DFT results

1. Si dangling bond (backed by two N and one O) with added F near the interface of Si2N2O on Si(001), in the amorphous Si$_{2}$N$_{2}$O, 3.4 Å away from interface 2: hybrid DFT (HSE06) (remark: one site in one model; the site was built around H, so may be tight; a lower structure may be missing; not checked against measurements) binding energy (positive if bound) relative to interstitial F 3.3 Å into the amorphous Si2N2O (Fermi level at the VBM of Si) 1.89 eV, binding energy (positive if bound) relative to interstitial F 3.3 Å into the amorphous Si2N2O (Fermi level at mid-gap of Si) 1.89 eV, binding energy (positive if bound) relative to interstitial F 3.3 Å into the amorphous Si2N2O (Fermi level at the CBM of Si) 1.89 eV